First-principles data

formula & method & remark & result \\
\hline
Ir(111) coating on N-ended tungsten carbide-type TaN(0001) & r2SCAN+rVV10 & - & interface spacing 1.91 Å \\
amorphous Ti0.9Mg0.1O1.9 on 4H-SiC & r2SCAN with hybrid band edges & a learned potential made the glass; this method failed a lab check: barrier for electrons & ΔEc (Ti0.9Mg0.1O1.9 relative to 4H-SiC) -0.437 eV \\
monoclinic NbSb2(001)/orthorhombic Gd3NbO7(100) & r2SCAN+rVV10 & - & shortest film–substrate distance 2.02 Å; interface dipole barrier 0.99 eV \\
amorphous Ti0.8Sr0.2O1.8/4H-SiC insulator-semiconductor interface & r2SCAN with hybrid band edges & a learned potential made the glass & ΔEv (barrier for holes) 2.131 eV \\